At the optB86b-vdW on r2SCAN geometries level, migration of the Na interstitial in ditantalum carbide in P-3m1 (remark: not checked against measurements) shows an in-plane migration barrier, (001) plane of 1.84 eV, an upper-bound activation energy for migration in three dimensions of 4.08 eV and a formation energy of the highest transition state for Na migration, referenced to bulk Na of 10.11 eV.
At the r2SCAN level, Br migration by the interstitial mechanism in rutile GeO2 in P42/mnm (path: the lowest for long-range travel along one line, charge +1) (remark: not checked against measurements) shows a migration energy barrier of 0.75 eV, a pressure derivative of the migration barrier, dE_m/dP of -0.4 Å^3, a slope of migration energy vs. tensile biaxial strain in the (001) plane of -40 meV/%, a lowest (signed) strain coefficient of the migration energy among orientations, under uniaxial tension along [100] of -20 meV/% and a (∂E_m/∂ε)_max over orientations, uniaxial stress along [100], tension positive of -1 meV/%.
At the r2SCAN level, migration of the K interstitial in zinc-blende indium monophosphide (path: the lowest for long-range travel, charge +1) shows a migration energy barrier of 1.30 eV.
According to RPBE on r2SCAN geometries, migration of the Nb interstitial in nickel monosilicide in Pnma (cell setting with b < a < c) (remark: not checked against measurements; the whole cell distorts, so it may depend on the cell's size) has a migration energy along [010] of 2.34 eV, an in-plane migration barrier, (001) plane of 2.57 eV, a 3D migration barrier of 2.74 eV, a formation energy of the highest transition state for Nb migration, referenced to bulk Nb of 4.51 eV and a direct interstitial hopping barrier (no intermediate substitutional configuration) of 1.32 eV.
According to PBEsol on r2SCAN geometries, migration of the Os interstitial in Ti2CN in I4_1/amd (alloy with an ordered atomic arrangement) (remark: not checked against measurements) has a migration energy along [100] of 1.03 eV, a 3D migration barrier of 1.29 eV and a formation energy of the highest transition state for Os migration, referenced to bulk Os of 11.09 eV.
According to PBEsol on r2SCAN geometries, Cr diffusion via vacancies in osmium in P6_3/mmc (replacing osmium, with an osmium-site vacancy as its partner) (remark: not checked against measurements) has an in-plane migration barrier, (001) plane of 3.05 eV, an upper-bound activation energy for migration in three dimensions of 3.07 eV, a highest transition-state energy among the impurity hops, referenced to the ground-state impurity–vacancy complex of 2.17 eV and a solute–vacancy binding enthalpy at 0 K (positive when the pair is bound) of -0.04 eV.
According to optB86b-vdW on r2SCAN geometries, Bi diffusion via vacancies in cobalt disilicide in Fm-3m (replacing silicon, with a silicon-site vacancy as its partner) (remark: not checked against measurements; activation energies built on it missed their lab check) has a 3D migration barrier of 1.71 eV and a highest transition-state energy among the impurity hops, referenced to the ground-state impurity–vacancy complex of 1.71 eV.
At the RPBE on r2SCAN geometries level, migration of the Ir interstitial in nickel disilicide in Fm-3m (remark: not checked against measurements) shows a 3D migration barrier of 3.02 eV and a formation energy of the highest transition state for Ir migration, referenced to bulk Ir of 3.12 eV.
At the r2SCAN level, migration of the Sb interstitial in tungsten mononitride in Pm-3m (remark: not checked against measurements) shows a 3D migration barrier of 4.56 eV, a formation energy of the highest transition state for Sb migration, referenced to bulk Sb of 10.38 eV, an energy of the true interstitial relative to the lowest-energy configuration, in which it occupies a host site of 0.38 eV and a direct interstitial hopping barrier (no intermediate substitutional configuration) of 4.18 eV.
At the r2SCAN level, migration of the Li interstitial in tungsten hemicarbide in P-31m (remark: not checked against measurements) shows an in-plane migration barrier, (001) plane of 1.74 eV, a 3D migration barrier of 1.93 eV and a formation energy of the highest transition state for Li migration, referenced to bulk Li of 4.50 eV.
According to PBEsol, diffusion of the O vacancy along the (011) twin boundary in monoclinic HfO2 (charge +2) (remark: the same calculation in r2SCAN missed its lab check; no finite-size charge correction; the two grains differ in potential) has a migration energy along [100] of 1.73 eV, an activation energy for in-plane migration normal to [100] of 1.73 eV and an excess migration barrier over bulk for the easiest direction of 0.96 eV.
According to RPBE on r2SCAN geometries, migration of the Cr interstitial in titanium disilicide in Cmcm (b > c > a) (remark: not checked against measurements) has an in-plane migration barrier, (010) plane of 3.14 eV, an upper-bound activation energy for migration in three dimensions of 3.80 eV and a formation energy of the highest transition state for Cr migration, referenced to bulk Cr of 4.85 eV.
At the RPBE level, diffusion of the pair of substitutional Cu and a vacancy on Ni sites along the Σ9 (221)[1-10] symmetric tilt grain boundary in CsCl-type NiAl (remark: not checked against measurements; a path might leave an antisite behind; a lower path may exist) shows a migration energy along [11-4] of 2.44 eV, an excess migration barrier over bulk for the easiest direction of -0.51 eV and a migration barrier in the easiest direction minus the bulk's, plus the segregation energy of -1.04 eV.
According to RPBE on r2SCAN geometries, W migration by the vacancy mechanism in TiAl3 in I4/mmm (starting from W on Al's site and a vacancy of Al, whose lowest pair has W moved to Ti's site) (remark: not checked against measurements; a lower, disordered structure isn't counted; an upper bound; activation energies built on it missed their lab check) has an in-plane migration barrier, (001) plane of 1.40 eV, an upper-bound activation energy for migration in three dimensions of 2.03 eV and a highest transition-state energy among the impurity hops, referenced to the ground-state impurity–vacancy complex of 1.37 eV.
According to PBEsol on r2SCAN geometries, Co diffusion via vacancies in rhodium aluminide in Pm-3m (replacing aluminum, with an aluminum-site vacancy as its partner) (remark: not checked against measurements; activation energies built on it missed their lab check) has a 3D migration barrier of 2.63 eV and a highest transition-state energy among the impurity hops, referenced to the ground-state impurity–vacancy complex of 2.63 eV.
At the optB86b-vdW on r2SCAN geometries level, Bi diffusion via vacancies in titanium carbosilicide in P6_3/mmc (replacing silicon, with a silicon-site vacancy as its partner) (remark: not checked against measurements; activation energies built on it missed their lab check) shows an in-plane migration barrier, (001) plane of 0.80 eV and a highest transition-state energy among the impurity hops, referenced to the ground-state impurity–vacancy complex of 0.80 eV.
According to PBEsol on r2SCAN geometries, migration of the Li interstitial in molybdenum monocarbide in P-6m2 (remark: not checked against measurements) has an in-plane migration barrier, (001) plane of 3.56 eV, an upper-bound activation energy for migration in three dimensions of 4.64 eV and a formation energy of the highest transition state for Li migration, referenced to bulk Li of 5.95 eV.
According to RPBE on r2SCAN geometries, Nb diffusion via vacancies in intermetallic ScAl in Pm-3m (replacing aluminum, with an aluminum-site vacancy as its partner) (remark: not checked against measurements; the whole cell distorts, so it may depend on the cell's size; an upper bound; activation energies built on it missed their lab check) has a 3D migration barrier of 2.58 eV and a highest transition-state energy among the impurity hops, referenced to the ground-state impurity–vacancy complex of 2.10 eV.
According to optB86b-vdW on r2SCAN geometries, Li diffusion via vacancies in niobium disilicide in P6_222 (replacing silicon, with a silicon-site vacancy as its partner) (remark: not checked against measurements; activation energies built on it missed their lab check) has a migration energy along [001] of 0.66 eV, an upper-bound activation energy for migration in three dimensions of 1.31 eV and a highest transition-state energy among the impurity hops, referenced to the ground-state impurity–vacancy complex of 0.17 eV.
At the optB86b-vdW on r2SCAN geometries level, migration of the Pd interstitial in tantalum(III) nitride in P-62m (remark: not checked against measurements) shows a migration energy along [001] of 3.01 eV, an upper-bound activation energy for migration in three dimensions of 3.26 eV, an energy of the true interstitial relative to the lowest-energy configuration, in which it occupies a host site of 1.35 eV and a direct interstitial hopping barrier (no intermediate substitutional configuration) of 1.66 eV.
At the r2SCAN level, Fe diffusion via vacancies in trinickel silicide in Pm-3m (replacing nickel, with a nickel-site vacancy as its partner) (remark: not checked against measurements; an upper bound; activation energies built on it missed their lab check) shows a 3D migration barrier of 1.14 eV and a highest transition-state energy among the impurity hops, referenced to the ground-state impurity–vacancy complex of 0.73 eV.
According to HSE06, migration of the Cr interstitial in cubic diindium trioxide (path: the lowest for long-range travel, charge +3) (remark: depends on the cell's size; not checked against measurements) has a migration energy barrier of 1.59 eV.
At the PBEsol level, diffusion of the O vacancy along the (01-12) twin boundary in corundum Al2O3 (charge 0) (remark: the same calculation in r2SCAN missed its lab check; not relaxed in its magnetic state) shows a migration energy along [01-1-1] of 3.22 eV, an excess migration barrier over bulk for the easiest direction of -0.94 eV and a migration barrier in the easiest direction minus the bulk's, plus the segregation energy of -1.06 eV.
According to PBEsol on r2SCAN geometries, migration of the Ta interstitial in divanadium nitride in P-31m (remark: not checked against measurements; a lower path may be missing) has an in-plane migration barrier, (001) plane of 1.78 eV, an upper-bound activation energy for migration in three dimensions of 2.70 eV, a formation energy of the highest transition state for Ta migration, referenced to bulk Ta of 7.40 eV and a direct interstitial hopping barrier (no intermediate substitutional configuration) of 2.58 eV.